Calculated properties

formula & symmetry & system & functional & longest distance from Sr to its first shell of neighbours [Å] & change in volume [%] \\
\hline
SrCaTiSnO6 & Pmmm & at 5 GPa & PBEsol & 2.788 & -2.669 \\